Crystal, Symmetry, Case, Functional, Remark, Result
La4Al2O9, "P21/c, no. 14", "N_O, 4e site (0.06, 0.74, 0.88)", r²SCAN with HSE06 band edges, -, emission width at 300 K (electron capture at charge 0) 0.68 eV
ordered Mg0.5Zn0.5Se, "P-4m2, no. 115", Mg_i, r²SCAN+rVV10 with HSE06 band edges, further charges may be stable, emission width at 300 K (hole capture at charge 0) 0.39 eV
BaMo3O10 (barium trimolybdate), "P21/c, no. 14", Y_Ba, r²SCAN with HSE06 band edges, further charges may be stable, emission width at 300 K (hole capture at charge 0) 0.62 eV
Ba2Zr7O16, "R-3, no. 148", "V_O, site (0.01, 0.29, 0.14), multiplicity 18, Wyckoff letter f", r²SCAN with HSE06 band edges, further charges may be stable, emission width at 300 K (hole capture at charge +1) 0.67 eV
GeNb2O6, Cc, "F on O's site, site 4a at 0.06 0.08 0.29", r²SCAN with HSE06 band edges, further charges may be stable, emission width at 300 K (hole capture at charge 0) 0.55 eV
CaMgGe2O6, C2/c, Mg vacancy, r²SCAN with HSE06 band edges, further charges may be stable, emission width at 300 K (electron capture at charge -1) 0.70 eV
Pb2ZrTiO6 (PZT 50/50), "R3m, no. 160", "W_Pb, Wyckoff position 3a (0, 0, 0.5)", DD-RSH-CAM, -, emission width at 300 K (hole capture at charge +3) 0.71 eV
Li4Ca2MgSi2N6, "C2/m, no. 12", Al_Si, r²SCAN with HSE06 band edges, further charges may be stable, emission width at 300 K (electron capture at charge 0) 0.59 eV
SrYF5, C2/c, Mn on Y's site, r²SCAN with HSE06 band edges, -, emission width at 300 K (electron capture at charge 0) 1.05 eV
Bi12SnO20, "I23, no. 197", "V_O, 8c site (0.19, 0.19, 0.19)", r²SCAN with HSE06 band edges, further charges may be stable, emission width at 300 K (hole capture at charge 0) 0.55 eV
SrCa5S6, "C2/m, no. 12", "Co_Ca, 4h position, fractional coordinates 0, 0.17, 0.5", r²SCAN with HSE06 band edges, -, emission width at 300 K (hole capture at charge -1) 0.46 eV
InS, R3m, "N on S's site, site 3a at 0 0 0.29", r²SCAN+rVV10 with HSE06 band edges, -, emission width at 300 K (electron capture at charge 0) 0.23 eV